First-principles data

- conversion of surface-bound (CH3)2NNH2 to surface-bound CH3N(CH2)NH2 and one H adatom on Mo(110) with acac preadsorbed at an areal density of 2.3 nm⁻², 1.75 nm² cell, acac: acetylacetonate: RPBE//rev-vdW-DF2 (remark: the layer has a lower arrangement that the search missed; the reactant is unbound in this method, so this means little) ETS − EIS, with the adsorbed reactant as initial state 0.60 eV
- gas-phase dissociation As(OH)(OiPr)2⁻ (in loosely held pieces) → As(OH)(OiPr) + OiPr⁻: ωB97M-V//ωB97X-D3(BJ) (remark: not checked against measurements) dissociation energy (T = 0 K) 2.08 eV
- w-aluminium nitride, Mg–vacancy complex (Mg(Al)–V(N)), charge -1, spin 1/2, about Cs symmetry, nucleus: Al with 4 N at 1.88 to 1.89 Å, 3.04 Å from the atom with the most spin: PBEsol on HSE06 geometries (remark: the isotropic part lacks core polarization) ²⁷Al Fermi contact coupling A_iso 18.7 MHz, b(²⁷Al) = (A∥ − A_iso)/2 1.42 MHz
- niobium subnitride (Nb2N) (P-31m, trigonal), Y on the Nb site, rich limits from the elemental reference phases or the onset of spontaneous vacancy formation, neglecting secondary compound phases: r²SCAN (remark: not checked against measurements) dissolution energy of Y from bulk Y (Nb-rich) 0.48 eV, dissolution energy of Y from bulk Y (N-rich) -1.10 eV
- a single Ru adatom at an A step (with a square microfacet) of Pd(111): PBEsol (remark: the same calculation in r2SCAN+rVV10 missed its lab check on metal adatoms; one such structure, met by chance) free-atom-referenced adsorption energy once the atom has entered or restructured the surface -6.419 eV
- hafnium zirconate (HfZrO4) (Pc, monoclinic), N on the O site, O site, 2 Hf + 2 Zr neighbours at a mean 2.19 Å, net moment 1 μB at charge 0 and 0 μB at charge -1, metastable form at charge 0: r²SCAN (remark: one charge is never the lowest (negative U); such values missed their lab check) photoluminescence linewidth at 0 K for recombination of a conduction-band electron with the defect in charge state 0 0.52 eV
- isolated Bi adatom on Au(111): r2SCAN+rVV10 (remark: this method missed its lab check on barriers) lowest hopping diffusion barrier 0.180 eV
- Ge_2Si≡Ge• defect near the interface of SiO2 on unstrained Si0.25Ge0.75(001), 0.5 Å into the Si0.25Ge0.75 from interface 2, total charge 0, reaction: Ge• + HCl → Ge-Cl + H: RPBE (remark: one path at one site in one model; a route with other bond changes is lower; not checked against measurements) activation energy of the forward reaction 1.39 eV, backward barrier 0.00 eV
- Si(110) with adsorbed H covering the rest of the surface, band of the wag of GeH2 bonded to Ge and Si (mixed with the bend of SiH bonded to three Si; one mode per cell) at the reacting site after the step Ge2H6(g) → Ge2H5* + H* (at two bonded surface atoms (bare Si and bare Si)), supercell cross-section 1.3 nm²: PBEsol (remark: not checked against measurements; the product may have lower forms) IR intensity per cell with the field normal to the surface 9.6 km/mol
- amorphous gallium-zinc oxide (5:1 Ga:Zn), Ga atom (bonded to 4 O; to 5 O without the defect; 2.53 Å from the defect) at an O vacancy holding two H (charge +2; as one H on metal and a hydroxyl; the missing O was bonded to 3 Ga; nearest metals Ga at 1.6 Å, Ga at 2.6 Å, Ga at 3.0 Å, Ga at 3.3 Å and Ga at 3.3 Å): HSE06 on r2SCAN geometries (remark: such values missed their lab check; a learned potential made the glass) ⁷¹Ga quadrupole coupling constant (C_Q) 17.1 MHz
- ZrC (Fm-3m), Rh on C's site: optB86b-vdW on r2SCAN geometries (remark: not checked against measurements) heat of solution of rhodium (references: bulk Rh, diamond-phase carbon) 4.36 eV
- C (Fd-3m), Al on C's site at the 90° Shockley partial, Burgers vector 1/6⟨112⟩, line along ⟨110⟩, glide plane (111), core structure: glide set, with the double-period reconstruction, one defect per 10.1 Å of line: r²SCAN (remark: not checked against measurements) charge transition level ε(0/-1) at the dislocation core, relative to the bulk VBM 0.71 eV, charge transition level ε(0/-1) in the bulk, relative to the VBM 0.64 eV
- the reaction Co(iPr-amd)2(g) + 2/3 Si3H8(g) → CoSi2(s) + 4 CH3CCH(g) + 2 CH3CN(g) + 26/3 H2(g) + N2(g), iPr-amd: N,N'-diisopropylacetamidinate: ωB97M(2) with measured sublimation enthalpies and rev-vdW-DF2's formation energy of the solid (remark: the same calculation in ωB97M-V missed its lab check) ΔH(298 K) of reaction 9.00 eV
- fluorinated monoclinic HfO2(-111), with 18.3 F per nm², surface Hf atom (bonded to 4 F and 4 O; 2.3 Å below the adsorbate-free surface's top heavy atom) beside intact adsorbed H2O2, coverage 0.76 per nm²: r2SCAN+rVV10 (remark: the surface is metastable, as it has a lower form; a bond of the surface opens) min. Hf-F bond distance 1.95 Å, Hf-F bond length (max) 2.22 Å, min. Hf-O bond distance 2.08 Å, Hf-O bond length (max) 2.36 Å
- 5-layer stack of H-MoTe2 in AbA BcB AbA CaC AbA stacking, stacking sequence read from the bottom up, capital letters denote anions: LDA (remark: not checked against measurements; the LDA lacks long-range dispersion) interlayer adhesion energy per interface 13.63 meV Å⁻²
- diffusion of the Si self-interstitial along the coincidence interface of tetragonal MoSi2(110) with N-terminated wurtzite AlN(000-1), 4:9 surface unit cells, twist angle 0.1°, in-plane strain in AlN of -2.8% and -3.1%: r²SCAN (remark: this method missed its lab check; an idealized interface) segregation energy relative to the same defect in bulk MoSi2 (negative = favourable) -4.94 eV